* bare Mo(110) versus amorphous SiO2 with 4.1 Si-CH3 per nm², initial uptake of MoCl5 with no inhibitor, precursor supplied at 10 Pa: transition-state theory on rev-vdW-DF2//r2SCAN+rVV10 (no better than guessing on published processes) (remark: this method missed its lab check on sticking probabilities; first steps on ideal surfaces, not a film's selectivity; one patch of a glass that a learned potential made; the limits are for a further step that takes 1 s or no time; the slab may have a lower form; this approach missed its lab check on selectivity; uptake on Mo(110) may be too high) lower limit of log10 of the uptake rate on Mo(110) over that on methylated SiO2 (250 °C) 18.9, lower limit of log10 of the uptake rate on Mo(110) over that on methylated SiO2 (400 °C) 15.8, lower limit of log10 of the uptake rate on Mo(110) over that on methylated SiO2 (550 °C) 13.8, upper limit of log10 of the uptake rate on Mo(110) over that on methylated SiO2 (250 °C) 22.2, upper limit of log10 of the uptake rate on Mo(110) over that on methylated SiO2 (400 °C) 18.4, upper limit of log10 of the uptake rate on Mo(110) over that on methylated SiO2 (550 °C) 16.0